harmonic transition-state theory on optB88-vdW//rev-vdW-DF2 gives the decomposition of chemisorbed or physisorbed CH$_3$CNHCH$_3$ to surface-bound CH$_3$CNHCH$_2$ and H on Co/Si-terminated CoSi$_2$(110) (remark: the same calculation in rev-vdW-DF2 missed its lab check on barriers) a log10 of the forward rate constant in s⁻¹ (200 °C) of 4.5, a log10 of the forward rate constant in s⁻¹ (300 °C) of 5.9, a log10 of the forward rate constant in s⁻¹ (400 °C) of 7.0 and a log10 of the backward rate constant in s⁻¹ (300 °C, per site at unit coverages) of 5.7.

harmonic transition-state theory on rev-vdW-DF2 predicts that HI* dissociation into H* and I* on CO-covered Rh(111) (CO coverage 9.9 nm⁻²) (1.01 nm² surface supercell) (remark: this method missed its lab check on clean surfaces' barriers; the layer rearranges into a higher form than its reference, and a lower one may exist) has a log10 of the forward rate constant in s⁻¹ (200 °C) of 6.6, a log10 of the forward rate constant in s⁻¹ (300 °C) of 7.7 and a log10 of the forward rate constant in s⁻¹ (400 °C) of 8.4.

harmonic transition-state theory on RPBE//rev-vdW-DF2 gives the reaction Ru(C6H6)(chd)* → Ru(cyclo[CH2CHCHCHCHCH])(C6H6)* + H* on Ru(10-15) precovered with 5.9 NH per nm² (1.69 nm² cell, chd: 1,3-cyclohexadiene) (remark: the layer rearranges into a higher form than its reference, and a lower one may exist; the barrier may be far too high, as the path may not begin at the reactant's lowest pose; the search may have missed a lower arrangement of the layer; DFT didn't follow the whole path; may be too fast, as any rise to the separated fragments isn't counted; the reactant is unbound in this method, so this means little) a log10 of the forward rate constant in s⁻¹ (200 °C) of -1.1, a log10 of the forward rate constant in s⁻¹ (300 °C) of 1.3 and a log10 of the forward rate constant in s⁻¹ (400 °C) of 2.9.

harmonic transition-state theory on RPBE//rev-vdW-DF2 gives the reaction SiBr3N(CH3)2* → N(CH3)2* + SiBr3* on Mo/Si-terminated tetragonal MoSi2(110) (remark: an adsorbate has partly split; only an estimate, as no saddle converged) a log10 of the forward rate constant in s⁻¹ (200 °C) of 1.8, a log10 of the forward rate constant in s⁻¹ (300 °C) of 3.8 and a log10 of the forward rate constant in s⁻¹ (400 °C) of 5.2.

harmonic transition-state theory on rev-vdW-DF2 gives O*-assisted removal of acac from adsorbed Ir(acac) on Ir(100), leaving Ir* and adsorbed CH$_3$C(O)$_2$CHC(CH$_3$)O (acac: acetylacetonate) (remark: this method missed its lab check on barriers) a log10 of the forward rate constant in s⁻¹ (200 °C, per site at unit coverages) of -4.5, a log10 of the forward rate constant in s⁻¹ (300 °C, per site at unit coverages) of -1.3, a log10 of the forward rate constant in s⁻¹ (400 °C, per site at unit coverages) of 0.9 and a log10 of the backward rate constant in s⁻¹ (300 °C, per site at unit coverages) of 3.9.

harmonic transition-state theory on rev-vdW-DF2 predicts that the reaction HfCp(NH)Cl* → Hf(HCl)CpN* on Hf/N-terminated HfN(100) (remark: this method missed its lab check on barriers; probably too high; no saddle, and the path may rise further; a reactant or product has no intact minimum) has a log10 of the forward rate constant in s⁻¹ (200 °C) of -23.8, a log10 of the forward rate constant in s⁻¹ (300 °C) of -17.1 and a log10 of the forward rate constant in s⁻¹ (400 °C) of -12.5.

harmonic transition-state theory on rev-vdW-DF2 predicts that the reaction SiH(CH3)3* → Si(CH3)3* + H* on Mo(110) precovered with 8.0 Cl per nm² (1.12 nm² cell) (remark: this method missed its lab check on clean surfaces' barriers; the layer rearranges into a higher form than its reference, and a lower one may exist; may be too fast, as any rise to the separated fragments isn't counted) has a log10 of the forward rate constant in s⁻¹ (200 °C) of 4.9, a log10 of the forward rate constant in s⁻¹ (300 °C) of 6.1, a log10 of the forward rate constant in s⁻¹ (400 °C) of 6.9 and a log10 of the reaction probability per collision from the gas (300 °C, if the layer doesn't block it) of -6.9.

harmonic transition-state theory on optB88-vdW//rev-vdW-DF2 gives RuCl₄* + Al* → RuCl₃* + AlCl* at the Al-terminated (100) facet of RuAl with 14.9 Al per nm² already preadsorbed (slab area 1.07 × 10⁻¹⁴ cm² per cell) (remark: the same calculation in rev-vdW-DF2 missed its lab check on clean surfaces' barriers; an adsorbed state may be short-lived; the layer is metastable; the barrier may be too low, as DFT didn't follow the whole path; only an estimate, as no saddle converged; may be too fast, as any rise to the separated fragments isn't counted; further bonds break past the saddle) a log10 of the forward rate constant in s⁻¹ (200 °C, per site at unit coverages) of 5.8, a log10 of the forward rate constant in s⁻¹ (300 °C, per site at unit coverages) of 7.1 and a log10 of the forward rate constant in s⁻¹ (400 °C, per site at unit coverages) of 8.0.

harmonic transition-state theory on optB88-vdW//rev-vdW-DF2 predicts that the reaction TiCp2* → Ti(Cp)* + (Cp)* on Si/Ti-terminated C54-TiSi2(131) (axes a < b < c) (remark: the same calculation in rev-vdW-DF2 missed its lab check on barriers; an adsorbate's ring lies on the surface, and has nearly left its metal) has a log10 of the forward rate constant in s⁻¹ (200 °C) of 5.3, a log10 of the forward rate constant in s⁻¹ (300 °C) of 6.6 and a log10 of the forward rate constant in s⁻¹ (400 °C) of 7.5.

harmonic transition-state theory on r2SCAN+rVV10//rev-vdW-DF2 predicts that Al(N(CH$_3$)$_2$)2Cl* ⟶ Al(N(CH$_3$)$_2$)2* + Cl* over Al-terminated D023-ZrAl$_3$(110) (remark: the same calculation in rev-vdW-DF2 missed its lab check on barriers) has a log10 of the forward rate constant in s⁻¹ (200 °C) of 9.2, a log10 of the forward rate constant in s⁻¹ (300 °C) of 9.9, a log10 of the forward rate constant in s⁻¹ (400 °C) of 10.3, a log10 of the backward rate constant in s⁻¹ (300 °C, per site at unit coverages) of 10.2 and a log10 of the reaction probability per collision from the gas (300 °C) of 0.0.

harmonic transition-state theory on RPBE//rev-vdW-DF2 predicts that the reaction C2H6* → 2 CH3* on Al/Cu-terminated θ-CuAl2(101) (remark: the reactant is unbound in this method, so this means little) has a log10 of the forward rate constant in s⁻¹ (200 °C) of -12.1, a log10 of the forward rate constant in s⁻¹ (300 °C) of -7.7 and a log10 of the forward rate constant in s⁻¹ (400 °C) of -4.7.